At the r2SCAN level, a Se-on-Te substitution (Se_Te) (site 3 of 3) in zirconium tritelluride (ZrTe3) (P21/m) (1 in 24) shows a density of states within about 0.4 eV of the Fermi level of 0.265 states/eV per atom.
At the HSE06 level, Sc4BiTeS2 (Pmmm) shows a density of states within about 0.4 eV of the Fermi level of 0.462 states/eV per atom.
At the r²SCAN+D3(BJ)-ATM level, a Cs-on-Ba substitution (Cs_Ba) in barium dicarbide (BaC2) (C2/c) (25% Cs) shows a net spin moment of the cell of 1 μB and a largest spin moment on one atom of 0.078 μB.
According to r2SCAN, a Sr-on-Na substitution (Sr_Na) in double perovskite NaMgLaWO6 (C2/m) (1 in 4) has a lattice constant a of 7.813 Å, a lattice constant b of 7.894 Å, a lattice constant c of 7.866 Å, a mean distance from the doped site to its 4 nearest neighbours of 2.623 Å and a change in volume per atom of 0.940 %.